DFT results

compound  space group  functional  result
MnSn2TeO8  Cmmm, orthorhombic  r²SCAN+U  Mn 3d electron count per atom (filled states) 5.1; occupied Mn 3d band centre relative to E_F -3.03 eV; Sn 5s electron count per atom (filled states) 0.6; occupied Sn 5s band centre relative to E_F -8.77 eV; Sn 5p electron count per atom (filled states) 0.9; occupied Sn 5p band centre relative to E_F -6.23 eV
RbHgSnTe3  Cmcm, orthorhombic  r²SCAN+rVV10  Sn 5p electron count per atom (filled states) 2.1; Te 5s electron count per atom (filled states) 1.8; occupied Te 5s band centre relative to E_F -10.79 eV; Te 5p electron count per atom (filled states) 4.6; occupied Te 5p band centre relative to E_F -2.02 eV
AgGeIO6  P-31c, trigonal  DFT (r2SCAN)  I 5p electron count per atom (filled states) 1.5; occupied I 5p band centre relative to the VBM -7.72 eV; O 2p electron count per atom (filled states) 4.8; occupied O 2p band centre relative to the VBM -4.08 eV
KCrO3(IO3)  P2_1/c, monoclinic  r²SCAN+rVV10  O 2p electron count per atom (filled states) 4.8; occupied O 2p band centre relative to the VBM -1.98 eV
Sr3Ca2Pt2  C2/c, monoclinic  DFT (r2SCAN)  Pt 5d electron count per atom (filled states) 9.6; occupied Pt 5d band centre relative to E_F -2.99 eV
CsKSiSe3  C2/m  r²SCAN+rVV10  Cs 5p electron count per atom (filled states) 6.0; occupied Cs 5p band centre relative to the VBM -7.72 eV; K 3p electron count per atom (filled states) 6.0; occupied K 3p band centre relative to the VBM -13.22 eV; Si 3p electron count per atom (filled states) 2.3; Se 4p electron count per atom (filled states) 4.8
W8Mo  I4/mmm, tetragonal  DFT (r2SCAN)  W 5d electron count per atom (filled states) 4.9; occupied W 5d band centre relative to E_F -3.25 eV; Mo 4d electron count per atom (filled states) 5.2; occupied Mo 4d band centre relative to E_F -3.14 eV
NbVNiIr  Pmmm, orthorhombic  DFT (r2SCAN)  Ir 5d electron count per atom (filled states) 7.9; occupied Ir 5d band centre relative to E_F -3.56 eV
NiRhBO5  P-1, triclinic  r²SCAN+U  O 2p electron count per atom (filled states) 4.9; occupied O 2p band centre relative to E_F -3.95 eV
ZrTiSnC  P63mc  DFT (r2SCAN)  Sn 5p electron count per atom (filled states) 2.8; occupied Sn 5p band centre relative to E_F -3.27 eV; C 2p electron count per atom (filled states) 3.3; occupied C 2p band centre relative to E_F -3.59 eV
CuCo2Se4  C2/m, monoclinic  DFT (r2SCAN)  Cu 3d electron count per atom (filled states) 9.6; occupied Cu 3d band centre relative to E_F -2.80 eV; Co 3d electron count per atom (filled states) 7.8; occupied Co 3d band centre relative to E_F -1.75 eV; Se 4p electron count per atom (filled states) 4.5; occupied Se 4p band centre relative to E_F -3.85 eV
AgTa3O8  Ibam  DFT (r2SCAN)  Ag 4d electron count per atom (filled states) 9.9; occupied Ag 4d band centre relative to the VBM -1.23 eV; Ta 5d electron count per atom (filled states) 2.3; occupied Ta 5d band centre relative to the VBM -4.67 eV; O 2p electron count per atom (filled states) 4.9; occupied O 2p band centre relative to the VBM -3.39 eV
C6H8MnO4S2  P2_12_12, orthorhombic  r²SCAN+rVV10  O 2p electron count per atom (filled states) 4.7; occupied O 2p band centre relative to the VBM -4.87 eV; S 3p electron count per atom (filled states) 3.9; occupied S 3p band centre relative to the VBM -3.87 eV
Pt2InGa  P21/m  DFT (r2SCAN)  Pt 5d electron count per atom (filled states) 9.0; occupied Pt 5d band centre relative to E_F -3.50 eV; In 5s electron count per atom (filled states) 1.2; occupied In 5s band centre relative to E_F -5.75 eV; In 5p electron count per atom (filled states) 1.8; occupied In 5p band centre relative to E_F -3.80 eV
C4H9N4Sb  P-1, triclinic  r²SCAN+rVV10  Sb 5s electron count per atom (filled states) 1.6; occupied Sb 5s band centre relative to the VBM -7.11 eV; Sb 5p electron count per atom (filled states) 1.9; occupied Sb 5p band centre relative to the VBM -3.13 eV; C 2p electron count per atom (filled states) 3.0; occupied C 2p band centre relative to the VBM -4.50 eV
Ac4NiAl3O12  I4/mmm, tetragonal  r²SCAN+U  Ni 3d electron count per atom (filled states) 8.0; occupied Ni 3d band centre relative to the VBM -3.52 eV; Al 3p electron count per atom (filled states) 0.6; occupied Al 3p band centre relative to the VBM -4.12 eV; Ac 6d electron count per atom (filled states) 1.0; occupied Ac 6d band centre relative to the VBM -2.84 eV